Calculated properties

Task: estimate the optB86b-vdW result for a 4-layer stack of BN in Ab Ca Ab Ba stacking (sites lettered from the bottom, anions in capitals) (remark: not checked against measurements).
Answer: V_2 − V_1 (mean electrostatic potential at each layer's atoms, layers numbered from the bottom) -112.6 mV, V_3 − V_2 (mean electrostatic potential at each layer's atoms, layers numbered from the bottom) 138.4 mV and V_4 − V_3 (mean electrostatic potential at each layer's atoms, layers numbered from the bottom) -19.0 mV

Task: estimate the rev-vdW-DF2 with spin-orbit coupling result for multilayer MoS₂ with 4 layers in AbA/BcB/CaC/BcB registry (site order: bottom to top, uppercase = anion) (remark: not checked against measurements).
Answer: V_2 − V_1 (mean electrostatic potential at each layer's atoms, layers numbered from the bottom) -52.8 mV, V_3 − V_2 (mean electrostatic potential at each layer's atoms, layers numbered from the bottom) -61.3 mV and V_4 − V_3 (mean electrostatic potential at each layer's atoms, layers numbered from the bottom) 51.1 mV

Q: What does HSE06 on r2SCAN+rVV10 geometries give for a 4-layer WSe₂ system with the bottom-to-top layer order AbA, CaC, AbA, BcB (site order: bottom to top, uppercase = anion) (remark: not checked against measurements)?
A: The V_2 − V_1 (mean electrostatic potential at each layer's atoms, layers numbered from the bottom) is 50.6 mV, the V_3 − V_2 (mean electrostatic potential at each layer's atoms, layers numbered from the bottom) is -44.3 mV and the V_4 − V_3 (mean electrostatic potential at each layer's atoms, layers numbered from the bottom) is -51.6 mV.

Task: estimate the r2SCAN+rVV10 result for 3-layer WS₂ with AbA BcB AbA stacking (site order: bottom to top, uppercase = anion) (remark: not checked against measurements).
Answer: V_2 − V_1 (mean electrostatic potential at each layer's atoms, layers numbered from the bottom) -46.2 mV, upward e⁻ transfer (layer 1 → layer 2) 1.62 ×10¹² cm⁻², V_3 − V_2 (mean electrostatic potential at each layer's atoms, layers numbered from the bottom) 46.2 mV and upward e⁻ transfer (layer 2 → layer 3) -1.62 ×10¹² cm⁻²